Calculated properties

Formula  Symmetry  Theory  Remark  Result
CsMgTiF₆  Imma  r2SCAN+U  -  electron effective mass me* along the b direction 3.3 m_e
NaAg2EuF8  I422  r²SCAN  -  site-projected magnetic moment of Ag 0.57 μB; site-projected magnetic moment of Eu 5.96 μB; site-projected magnetic moment of F 0.09 μB
Li₂AgHgF₆  P1  r²SCAN  -  electron DOS effective mass 10 m_e; conduction band effective density of states Nc at 300 K 8e+20 cm⁻³; CB1–CB2 separation within the CBM spin channel 1.44 eV; hole effective mass mh* 4.7 m_e; hole DOS effective mass 5.3 m_e; VB effective density of states at 300 K 3.1e+20 cm⁻³
LiErS₂  R-3m  r²SCAN  4f levels left out  dE_g/dP -81.7 meV/GPa; calculated change in band gap per unit volumetric strain 4.23 eV; calculated hydrostatic deformation potential of the lowest direct gap (dE/d ln V) 2.47 eV; incompressibility K 51.8 GPa